crystal & space group & system & theory & remark & result \\
\hline
Ti$_{3}$TaSi$_{4}$ & Pmmm, orthorhombic & $\mathrm{Al_{Si}}$ center (site 1 of 2), 1 in 16 & SCAN & doubtful: it includes the strain energy of another functional's geometry & substitutional energy 0.16 eV \\
Lu2PBi & R-3m & (11-20) surface, 4.0 Å film & DFT-PBEsol & - & CBM depth below vacuum 3.80 eV \\
Ti$_{5}$HfN$_{6}$ & C2/m, monoclinic & - & MACE-MPA-0 (machine-learned potential) & - & compression modulus 246 GPa \\
Na$_{2}$BaS$_{2}$ & P$\bar{3}$m1, trigonal & neutral $\mathrm{V_{Na}}$ center, 30-atom cell & DFT-PBE & - & calculated largest gap near E$_{F}$ 3.153 eV; calculated energy gap between occupied and unoccupied states 0.000 eV \\
GeSi$_{5}$P$_{2}$N$_{6}$ & Pm, monoclinic & - & DFT-PBE & - & D$_{calc}$ 3.143 g/cm³; mean distance to the closest neighbouring atom 1.824 Å; lattice parameter a 8.543 Å; unit cell dimension b 2.979 Å; lattice parameter c 8.561 Å; lattice angle β of the conventional cell 119.5 degrees \\
Sb2AsPO10 & C2 & - & DFT-PBE & - & ΔH$_{f}$ -1.44 eV/atom \\
MoZrCN & P3m1, trigonal & (11$\bar{2}$0) face, 4.5 Å film & DFT (LDA) & - & mean density of states in a window of roughly ±0.2 eV centred on E$_{F}$ 0.879 states/eV per atom \\
rocksalt scandium monoselenide & - & - & PET-OMat-S (machine-learned potential) & - & ΔH$_{f}$ -1.58 eV/atom \\
Al$_{6}$As$_{5}$P & Cm, monoclinic & (010) face, 6.0 Å film & DFT-PBE & - & CBM depth below vacuum 5.04 eV \\
CsCl-type AuMg & - & (110) face, 18.7 Å film & r²SCAN+D4 & - & WF 4.13 eV \\
NiMgO$_{2}$ & R$\bar{3}$m, rhombohedral & neutral $\mathrm{V_{O}}$ center, 28-atom cell & PBE+U & - & net spin magnetic moment per cell 14 μ_B; highest spin moment of any atom 1.707 μ_B \\
bcc iron & Im$\bar{3}$m, cubic & (001) face, 12.7 Å film & DFT-PBE & - & mean distance to the closest neighbouring atom 2.454 Å; film thickness (nucleus to nucleus) 11.41 Å; min. internuclear distance 2.446 Å \\